RPBE//rev-vdW-DF2 gives RuH(PF2) adsorbed on Ru(0001) (remark: the same calculation in rev-vdW-DF2 missed its lab check) an E_form using solid Ru and HF, PH3 and H2 gases as references of -1.22 eV.
HSE06 (relaxed in HSE06) gives interstitial O in amorphous Ga-Zn oxide (Ga:Zn = 1:5) (at a site where it rests at charge 0 as a peroxide ion, with O bonded to Zn at 2.01 Å, Zn at 2.05 Å, Zn at 2.08 Å, and O bonded to Zn at 2.00 Å, Zn at 2.14 Å, Fermi level at the conduction band minimum, against ½O2) (remark: a learned potential made the glass; not checked against measurements, and a related check on crystals missed; one site in one model; a lower form of another sort isn't counted) a formation energy of the defect in the -1 charge state of 0.16 eV.
HISS gives an interstitial O2 molecule in amorphous InGaZnO4 of low density (4.75 g/cm³) (at a site beside a void where it rests at charge 0 as a triplet O2 molecule, with O bonded to no metal, and O bonded to no metal, Fermi level at the conduction band minimum, against O2 gas) (remark: a learned potential made the glass; not checked against measurements, and a related check on crystals missed; without dispersion; one site in one model; includes a lasting rearrangement of the glass) a formation energy of the defect in the -2 charge state of -1.23 eV.
r2SCAN gives Cl on O's site in amorphous In-Zn oxide (In:Zn = 5:1) (at an O site originally bonded to In at 2.04 Å, In at 2.11 Å, In at 2.15 Å, Fermi level at the conduction band minimum, against ½Cl2 and ½O2) (remark: a learned potential made the glass; not checked against measurements; one site in one model; in a larger cell the conduction band may take its electrons; includes a lasting rearrangement of the glass) a formation energy of the defect in the -1 charge state of 4.27 eV.
RPBE//rev-vdW-DF2 gives Al(acac) adsorbed on Al-terminated θ-CuAl2(001) (acac: acetylacetonate) (remark: the same calculation in rev-vdW-DF2 missed its lab check; the surface itself rearranges) an E_form using solid Al and CH4, H2O and H2 gases as references of 5.29 eV.
optB88-vdW//rev-vdW-DF2 predicts that SiH2 on W(110) (remark: the same calculation in rev-vdW-DF2 missed its lab check) has an E_f (vs. SiH4(g), H2(g)) of -1.79 eV.
HSE06 (relaxed in HSE06) gives one added water molecule (whole or as two hydroxyls) in amorphous In-Ga-Zn oxide (In:Ga:Zn = 4:1:1) (at a site beside a void where it rests at charge 0 as two hydroxyls, with O bonded to Ga at 2.04 Å, In at 2.34 Å, In at 2.38 Å, and O bonded to In at 2.21 Å, In at 2.24 Å, In at 2.28 Å, Fermi level at the conduction band minimum, against water vapour) (remark: a learned potential made the glass; not checked against measurements, and a related check on crystals missed; without dispersion; one site in one model) a formation energy of the defect in the 0 charge state of -0.97 eV.
RPBE//rev-vdW-DF2 gives SiH2F adsorbed on Ni-terminated δ-Ni2Si(100) (axes b < a < c) (remark: the same calculation in rev-vdW-DF2 missed its lab check) a formation energy taking HF(g), SiH4(g) and H2(g) as reference states of -2.29 eV.
HSE06 (relaxed in HSE06) predicts that a substitutional nitrogen impurity (N_O) in amorphous In-Ga-Zn-O of composition In:Ga:Zn = 3:1:1 (replacing O that was bonded to In at 2.12, 2.24, 2.34 and 2.37 Å, Fermi energy at the conduction band edge, with respect to ½N2 and ½O2) (remark: a learned potential made the glass; not checked against measurements, and a related check on crystals missed; one site in one model) has a formation energy of the defect in the 0 charge state of 4.84 eV and a formation energy of the defect in the -1 charge state of 4.07 eV.
RPBE//rev-vdW-DF2 predicts that PO* on Si-terminated NiSi2(111) (remark: the same calculation in rev-vdW-DF2 missed its lab check) has a formation energy taking H2O(g), PH3(g) and H2(g) as reference states of -0.50 eV.
RPBE//rev-vdW-DF2 predicts that SiF(CH3)2 on Mo(110) (remark: the same calculation in rev-vdW-DF2 missed its lab check) has a reaction energy of formation from gaseous CH4, SiH4, HF and H2 of -0.82 eV.
HISS predicts that interstitial F in amorphous Ga-Zn oxide (Ga:Zn = 5:1) (at a site where it rests at charge -1 as a fluoride ion, with F bonded to Ga at 1.93 Å, Ga at 1.93 Å, Fermi level at the conduction band minimum, against ½F2) (remark: a learned potential made the glass; not checked against measurements; one site in one model) has a formation energy of the defect in the -1 charge state of -4.05 eV.
optB88-vdW//rev-vdW-DF2 predicts that HCO adsorbed on Si-terminated IrSi(011) (axes b < a < c) (remark: the same calculation in rev-vdW-DF2 missed its lab check) has a formation energy taking CH4(g), H2O(g) and H2(g) as reference states of 0.97 eV.
r2SCAN gives the neutral V_Si defect in TiSi2 (Fddd) (remark: not checked against measurements) an E_form vs. elemental bulk Si of 2.46 eV.
RPBE//rev-vdW-DF2 gives CCCCC on Si-terminated tetragonal MoSi2(112) (remark: the same calculation in rev-vdW-DF2 missed its lab check; the surface itself rearranges) an E_f (vs. CH4(g), H2(g)) of 10.09 eV.
r2SCAN predicts that oxygen interstitial (O_i) in a-In-Ga-Zn-O with In:Ga:Zn = 1:2:1 (at a site where it rests at charge 0 as a peroxide ion, with O bonded to Ga at 1.87 Å, Zn at 2.22 Å, and O bonded to Zn at 1.96 Å, In at 2.15 Å, Fermi level at the conduction band minimum, against ½O2) (remark: a learned potential made the glass; not checked against measurements, and a related check on crystals missed; one site in one model) has a formation energy of the defect in the 0 charge state of 1.08 eV and a formation energy of the defect in the -2 charge state of -0.58 eV.
HSE06 predicts that oxygen interstitial (O_i) in a-In-Ga-Zn-O with In:Ga:Zn = 3:2:1 (at a site where it rests at charge 0 as a peroxide ion, with O bonded to In at 2.35 Å, In at 2.38 Å, In at 2.44 Å, and O bonded to In at 2.13 Å, In at 2.17 Å, In at 2.43 Å, Fermi level at the conduction band minimum, against ½O2) (remark: a learned potential made the glass; not checked against measurements, and a related check on crystals missed; one site in one model) has a formation energy of the defect in the 0 charge state of 1.20 eV and a formation energy of the defect in the -2 charge state of -0.88 eV.
RPBE//rev-vdW-DF2 gives CH2CHCH2O adsorbed on Rh(111) precovered with 5.7 CO per nm² (1.57 nm² cell) (remark: the same calculation in rev-vdW-DF2 missed its lab check on clean surfaces) a formation energy taking CH4(g), H2O(g) and H2(g) as reference states of 4.22 eV.
HISS predicts that F interstitial in amorphous In-Zn-O (In:Zn = 2:1) (site occupied as fluoride at defect charge -1, F shared by two In cations 2.08 and 2.12 Å away, electron chemical potential at the CBM, ½F2 reference state) (remark: a learned potential made the glass; not checked against measurements; one site in one model) has a formation energy of the defect in the -1 charge state of -3.89 eV.
r2SCAN predicts that H_i near the SiO2/4H-SiC interface on the polar c-plane faces (1.5 Å into the amorphous SiO2 from interface 2, the C face, (000-1), of 4H-SiC against SiO2, bonded to 2 O at charge +1, bonded to 1 O at charge -1, Fermi level at the VBM of 4H-SiC, against H2 molecules) (remark: one site in one model; not checked against measurements) has a formation energy, charge state +1 of -0.55 eV.
optB88-vdW//rev-vdW-DF2 gives Ru(C6H6) adsorption on Ru/Si-terminated CsCl-type RuSi(110) (remark: the same calculation in rev-vdW-DF2 missed its lab check) a formation energy referenced to solid Ru and gas-phase CH4 and H2 of 5.77 eV.
r2SCAN predicts that O interstitial in amorphous Ga-Zn-O (Ga:Zn = 1:2) (at a site where it rests at charge 0 as a peroxide ion, with O bonded to Zn at 1.97 Å, Ga at 2.21 Å, Zn at 2.24 Å, and O bonded to Zn at 1.93 Å, Zn at 2.00 Å, Fermi level at the conduction band minimum, against ½O2) (remark: a learned potential made the glass; not checked against measurements, and a related check on crystals missed; a single hole may be bound too weakly; one site in one model) has a formation energy of the defect in the -1 charge state of -0.04 eV.
rev-vdW-DF2 gives CHCHCHC adsorbed on Si-terminated TiSi(210) (axes b < c < a) (remark: this method missed its lab check) an E_f (vs. CH4(g), H2(g)) of 3.94 eV.
RPBE//rev-vdW-DF2 gives CH3N(CH)CH2 on Ir(111) (remark: the same calculation in rev-vdW-DF2 missed its lab check) a formation energy taking CH4(g), NH3(g) and H2(g) as reference states of 3.76 eV.
rev-vdW-DF2 predicts that CCN adsorbed on Si-terminated Mo3Si(110) (remark: this method missed its lab check) has a formation energy taking CH4(g), NH3(g) and H2(g) as reference states of 3.97 eV.
HISS predicts that a substitutional fluorine impurity (F_O) in amorphous In-Ga-Zn-O of composition In:Ga:Zn = 1:3:6 (n-type limit (EF at the CBM), chemical potentials set by ½F2 and ½O2, original first shell of the O site: Ga at 1.87 Å, Zn at 1.97, 2.05 and 2.05 Å) (remark: a learned potential made the glass; not checked against measurements; one site in one model; includes a lasting rearrangement of the glass) has a formation energy of the defect in the +1 charge state of -0.23 eV.
rev-vdW-DF2 predicts that cyclo[CCCHCHCHCH] adsorbed on Si-terminated tetragonal WSi2(112) (remark: this method missed its lab check) has an E_f (vs. CH4(g), H2(g)) of 6.39 eV.
optB88-vdW//rev-vdW-DF2 gives SiH2Br on the Sc/Si-terminated ScSi(010) surface (c < a < b setting) (remark: the same calculation in rev-vdW-DF2 missed its lab check; a bond is so stretched that an adsorbate may be little more than its pieces; some starts fell apart, so it may be short-lived) a formation energy taking SiH4(g), HBr(g) and H2(g) as reference states of -2.78 eV.
rev-vdW-DF2 predicts that Ta(N(CH3)2)(NH) adsorbed on N-terminated ε-TaN(10-11) (remark: this method missed its lab check) has an E_form using solid Ta and CH4, NH3 and H2 gases as references of -0.67 eV.
optB88-vdW//rev-vdW-DF2 predicts that SiH2CH3* on Si-terminated TaSi2(10-12) (remark: the same calculation in rev-vdW-DF2 missed its lab check) has a formation energy taking CH4(g), SiH4(g) and H2(g) as reference states of -0.62 eV.
HSE06 predicts that substitutional F on the O site in amorphous In-Ga-O (In:Ga = 1:2) (at an O site originally bonded to Ga at 1.85 Å, In at 2.12 Å, In at 2.19 Å, Ga at 2.21 Å, Fermi level at the conduction band minimum, against ½F2 and ½O2) (remark: a learned potential made the glass; not checked against measurements; one site in one model) has a formation energy of the defect in the +1 charge state of -0.25 eV.
HSE06 (relaxed in HSE06) predicts that self-trapped holes (a peroxide at charge +2) in amorphous In-Ga-Zn oxide (In:Ga:Zn = 4:2:3) (on atoms within a few Å of an O site at the top of the valence band, originally bonded to In at 2.10 Å, In at 2.11 Å, In at 2.17 Å, Zn at 2.34 Å, Fermi level at the conduction band minimum, against the perfect film) (remark: a learned potential made the glass; not checked against measurements, and a related check on crystals missed; one site in one model) has a formation energy of the defect in the +2 charge state of 3.08 eV and a formation energy of the defect in the +1 charge state of 1.77 eV.